Calculated properties

r2SCAN meta-GGA gives trigonal SrPuIrO₆ in #163 an electron effective mass of 5.30 mₑ.
r2SCAN meta-GGA gives monoclinic KLiBeCl₄ in #11 an electron effective mass of 0.47 mₑ.
r2SCAN meta-GGA gives monoclinic CsNaMgO₂ in #15 an electron effective mass of 0.36 mₑ.
r2SCAN+U predicts that tetragonal Rb₃NiF₇ in #127 has an electron effective mass of 33.00 mₑ.
r2SCAN+rVV10 predicts that orthorhombic C₃H₇NS in #19 has an electron effective mass of 2.20 mₑ.
r2SCAN+rVV10 predicts that SnN2F4 in P-1 has an electron effective mass of 1.00 mₑ.
r2SCAN+rVV10 gives tetragonal Cs₂SiIBr₅ in #107 an electron effective mass of 0.44 mₑ.
r2SCAN+U predicts that monoclinic Bi₃WO₇ in #5 has an electron effective mass of 2.40 mₑ.
r2SCAN+U gives hexagonal BaFe₂O₄ in #182 an electron effective mass of 12.00 mₑ.
r2SCAN meta-GGA predicts that monoclinic Cs₂RbPaO₄ in #10 has an electron effective mass of 0.64 mₑ.
r2SCAN meta-GGA gives CsSrGaF6 in P312 an electron effective mass of 0.59 mₑ.
r2SCAN meta-GGA predicts that orthorhombic Mg₂GeO₄ in #74 has an electron effective mass of 0.35 mₑ.